DFT results

According to r2SCAN meta-GGA, CuCr4GeS8 [F-43m] has an electrons per atom (filled shells, Cu 3d) of 9.7, a band centre from the Fermi level (filled shells, Cu 3d) of -2.45 eV, an electrons per atom (filled shells, Cr 3d) of 4.7, a band centre from the Fermi level (filled shells, Cr 3d) of -3.18 eV, an electrons per atom (filled shells, Ge 4s) of 1.6 and a band centre from the Fermi level (filled shells, Ge 4s) of -9.09 eV.

At the r2SCAN meta-GGA level, Mg2VAu8 [C2/m] shows an electrons per atom (filled shells, V 3d) of 3.8, a band centre from the Fermi level (filled shells, V 3d) of -1.53 eV, an electrons per atom (filled shells, Au 5d) of 9.8 and a band centre from the Fermi level (filled shells, Au 5d) of -4.79 eV.

According to r²SCAN+rVV10, CuAuTe4 [P2/c] has an electrons per atom (filled shells, Cu 3d) of 9.7, a band centre from the Fermi level (filled shells, Cu 3d) of -2.70 eV, an electrons per atom (filled shells, Au 5d) of 9.5, a band centre from the Fermi level (filled shells, Au 5d) of -5.05 eV, an electrons per atom (filled shells, Te 5s) of 1.9 and a band centre from the Fermi level (filled shells, Te 5s) of -11.64 eV.

At the r2SCAN meta-GGA level, Yb2MgOsO6 [R-3] shows an electrons per atom (filled shells, O 2p) of 5.0 and a band centre from the valence band top (filled shells, O 2p) of -4.58 eV.

At the r2SCAN meta-GGA level, orthorhombic ErP5O14 shows an electrons per atom (filled shells, Er 5d) of 1.1, a band centre from the valence band top (filled shells, Er 5d) of -3.70 eV, an electrons per atom (filled shells, P 3p) of 1.1, a band centre from the valence band top (filled shells, P 3p) of -5.91 eV, an electrons per atom (filled shells, O 2p) of 5.0 and a band centre from the valence band top (filled shells, O 2p) of -3.00 eV.

According to r²SCAN+rVV10, PbBi6Te10 [R-3m] has an electrons per atom (filled shells, Te 5s) of 1.9, a band centre from the valence band top (filled shells, Te 5s) of -10.78 eV, an electrons per atom (filled shells, Te 5p) of 4.3 and a band centre from the valence band top (filled shells, Te 5p) of -2.28 eV.

According to r²SCAN+U, NiSb3(PO4)6 [R3] has an electrons per atom (filled shells, Ni 3d) of 7.7, a band centre from the valence band top (filled shells, Ni 3d) of -4.37 eV, an electrons per atom (filled shells, Sb 5s) of 0.6, a band centre from the valence band top (filled shells, Sb 5s) of -10.38 eV, an electrons per atom (filled shells, Sb 5p) of 1.1 and a band centre from the valence band top (filled shells, Sb 5p) of -7.00 eV.

At the r²SCAN+U level, SrMnO2Br [Cmcm] shows an electrons per atom (filled shells, Mn 3d) of 4.9, a band centre from the valence band top (filled shells, Mn 3d) of -2.70 eV, an electrons per atom (filled shells, O 2p) of 5.1, a band centre from the valence band top (filled shells, O 2p) of -1.98 eV, an electrons per atom (filled shells, Br 4p) of 5.7 and a band centre from the valence band top (filled shells, Br 4p) of -1.20 eV.

According to r²SCAN+rVV10, SrAg2GeSe4 [Pmn21] has an electrons per atom (filled shells, Ag 4d) of 9.8, a band centre from the valence band top (filled shells, Ag 4d) of -3.61 eV, an electrons per atom (filled shells, Ge 4s) of 1.3, a band centre from the valence band top (filled shells, Ge 4s) of -10.18 eV, an electrons per atom (filled shells, Ge 4p) of 2.2 and an electrons per atom (filled shells, Se 4p) of 4.8.

At the r2SCAN meta-GGA level, LaGd3O4Cl4 [Amm2] shows an electrons per atom (filled shells, Gd 4f) of 7.1, a band centre from the valence band top (filled shells, Gd 4f) of -2.44 eV, an electrons per atom (filled shells, O 2p) of 4.8, a band centre from the valence band top (filled shells, O 2p) of -1.36 eV, an electrons per atom (filled shells, Cl 3p) of 5.5 and a band centre from the valence band top (filled shells, Cl 3p) of -1.92 eV.

According to r²SCAN+rVV10, K(NH3)2NH2 [C2221] has an electrons per atom (filled shells, K 3p) of 6.0, a band centre from the valence band top (filled shells, K 3p) of -12.81 eV, an electrons per atom (filled shells, N 2p) of 4.4, a band centre from the valence band top (filled shells, N 2p) of -4.34 eV, an electrons per atom (filled shells, H 1s) of 0.5 and a band centre from the valence band top (filled shells, H 1s) of -6.81 eV.

According to r2SCAN meta-GGA, Ba2CuAu6Sn [C2/m] has an electrons per atom (filled shells, Ba 5p) of 6.0, a band centre from the Fermi level (filled shells, Ba 5p) of -14.18 eV, an electrons per atom (filled shells, Cu 3d) of 9.8, a band centre from the Fermi level (filled shells, Cu 3d) of -2.70 eV, an electrons per atom (filled shells, Au 5d) of 9.8 and a band centre from the Fermi level (filled shells, Au 5d) of -4.53 eV.

At the r²SCAN+U level, Sr2HfMoO6 [P21/c] shows an electrons per atom (filled shells, Hf 5d) of 1.8, a band centre from the valence band top (filled shells, Hf 5d) of -4.44 eV, an electrons per atom (filled shells, Mo 4d) of 3.7, a band centre from the valence band top (filled shells, Mo 4d) of -3.86 eV, an electrons per atom (filled shells, O 2p) of 5.1 and a band centre from the valence band top (filled shells, O 2p) of -3.52 eV.

According to r2SCAN meta-GGA, Mn2Ni5Sn [Pbam] has an electrons per atom (filled shells, Mn 3d) of 5.6, a band centre from the Fermi level (filled shells, Mn 3d) of -2.99 eV, an electrons per atom (filled shells, Ni 3d) of 8.9, a band centre from the Fermi level (filled shells, Ni 3d) of -2.16 eV, an electrons per atom (filled shells, Sn 5s) of 1.5 and a band centre from the Fermi level (filled shells, Sn 5s) of -8.88 eV.

At the r2SCAN meta-GGA level, WMo2Fe [Cmm2] shows an electrons per atom (filled shells, W 5d) of 5.0, a band centre from the Fermi level (filled shells, W 5d) of -3.05 eV, an electrons per atom (filled shells, Mo 4d) of 5.2, a band centre from the Fermi level (filled shells, Mo 4d) of -2.94 eV, an electrons per atom (filled shells, Fe 3d) of 6.6 and a band centre from the Fermi level (filled shells, Fe 3d) of -2.80 eV.

According to r²SCAN+rVV10, Sc6Sn2BiTe3 [C2/m] has an electrons per atom (filled shells, Te 5p) of 4.7 and a band centre from the Fermi level (filled shells, Te 5p) of -4.15 eV.